Computed values

fcc Co
functional: LDA
magnetization M: 1.55 μ_B/atom
measured: saturation moment per atom 1.7 μB (close-packed cubic)

RuFe3C4 [R3]
functional: LDA
average volume per atom: 8.6 Å3/atom

Re-Fe-Pd compound Re₃Fe₃Pd₂ [Amm2, #38]
functional: MACE-MPA-0 (machine-learned potential)
ΔHf: 0.12 eV per atom

Co-Ni-Cu compound Co₂NiCu [R3m, #160]
functional: MACE-MPA-0 (machine-learned potential)
modulus of rigidity (Hill average): 87.00 GPa
Young's modulus E in the Hill approximation: 224.7 GPa
single-crystal elastic constant C11: 326.4 GPa
single-crystal elastic constant C12: 125.7 GPa
single-crystal elastic constant C13: 95.12 GPa
single-crystal elastic constant C33: 330.3 GPa

La-Ni-Sn compound LaNi₂Sn₂ [I4/mmm, #139]
functional: PBEsol
average volume per atom: 20.2 Å3/atom

ScGa3Al2N6 [P3m1]
functional: PET-OMAD-S (machine-learned potential)
single-crystal elastic constant C44: 68.58 GPa

Al₂SeS [R3m, #160]
functional: r2SCAN+D3(BJ)
ΔHf: -0.92 eV per atom

WSTe [Pm, #6], under uniaxial strain of -1% in the [010] direction
functional: r2SCAN+D3(BJ)
average volume per atom: 22.2 Å3/atom